Computed values

formula & space group & system & method & wavenumber below which vibrational modes carry 50% of the heat current [1/cm] & wavenumber below which vibrational modes carry 90% of the heat current [1/cm] \\
\hline
NaDyPd6O8 & Pm-3 & at 300 K & r²SCAN & 63 & 170 \\
Pb$_{15}$TiO$_{17}$ & Pmm2 & T = 300 K & r2SCAN+rVV10 & 36 & 169 \\
ScSiSe$_{3}$ & R-3 & T = 300 K & r2SCAN+rVV10 & 49 & 96 \\
TlDyTe$_{2}$ & R-3m & T = 300 K & r2SCAN+rVV10 & 29 & 102 \\
Nd$_{3}$AgSiS$_{7}$ & P6$_{3}$ & T = 600 K & r²SCAN & 45 & 97 \\
SiSeS & Cmmm & at 300 K & r2SCAN+rVV10 & 87 & 202 \\
MnVO$_{3}$-I & - & T = 300 K & r2SCAN+U & 79 & 223 \\
MnTa$_{2}$S$_{6}$ & C2/m & T = 600 K & r2SCAN+rVV10 & 51 & 121 \\
aluminum monoselenide & P-6m2 & T = 600 K & r2SCAN+rVV10 & 68 & 113 \\
Sr2FeO3Br & P4/nmm & at 300 K & r2SCAN+U+rVV10 & 63 & 295 \\
Gd$_{2}$VO$_{4}$(AsO$_{4}$) & I-4m2 & T = 600 K & r²SCAN & 62 & 151 \\
copper chromium diselenide & R3m & T = 300 K & r²SCAN & 36 & 117 \\
HgGa$_{4}$P$_{4}$Se & R3m & T = 600 K & r²SCAN & 90 & 139 \\
BiRhO$_{3}$ & R3c & T = 600 K & r²SCAN & 49 & 206 \\
BiCuO$_{3}$ & P2$_{1}$/c & T = 600 K & r²SCAN & 38 & 195 \\
Be$_{2}$Ge$_{2}$AsP$_{3}$ & C2 & T = 600 K & r²SCAN & 73 & 126 \\
BaMg$_{2}$V$_{2}$O$_{8}$ & R-3 & T = 300 K & r²SCAN & 69 & 332 \\
brannerite-type cadmium metavanadate & C2/m & T = 300 K & r²SCAN & 91 & 484 \\
CrMoF6 & R-3 & at 600 K & r2SCAN+U & 67 & 202 \\
SrCaSi & Pnma & T = 600 K & r²SCAN & 46 & 164 \\
ScAsO$_{3}$ & R3m & T = 600 K & r²SCAN & 52 & 128 \\
ZnCo$_{2}$Te$_{4}$ & Fd-3m & T = 300 K & r²SCAN & 41 & 97 \\
RbCuO$_{2}$ & Cmcm & T = 300 K & r²SCAN & 158 & 337 \\
ZrSi$_{2}$O$_{6}$ & C2/c & T = 300 K & r²SCAN & 74 & 269 \\
YAuSe$_{2}$ & Pmn2$_{1}$ & T = 300 K & r2SCAN+rVV10 & 52 & 126 \\
minrecordite CaZn(CO$_{3}$)$_{2}$ & - & T = 600 K & r²SCAN & 78 & 217 \\
kutnohorite CaMn(CO$_{3}$)$_{2}$ & - & T = 300 K & r2SCAN+U & 79 & 202 \\
FeVF6 & R-3 & at 600 K & r2SCAN+U & 81 & 308 \\
SrBiO$_{2}$F & P2$_{1}$/m & T = 300 K & r²SCAN & 39 & 206 \\
AuSiP & R3m & T = 300 K & r²SCAN & 95 & 210 \\
Ta$_{3}$Sn & Pm-3n & T = 300 K & r²SCAN & 66 & 135 \\
BaAl$_{2}$SiS$_{6}$ & P1 & T = 300 K & r²SCAN & 40 & 230 \\